{"compound": "ordered In0.5Al0.5P", "space_group": "P-4m2", "system": "ε = +2.4% along [001], all other strain components zero", "method": "LDA", "calculated bandgap energy [eV]": 1.4, "measured": "In0.5Al0.5P (alloy, F-43m): smallest direct gap = 2.61 eV (film, 6e+17 carriers per cm³, p-type cladding layer in laser structure, photoreflectance)"}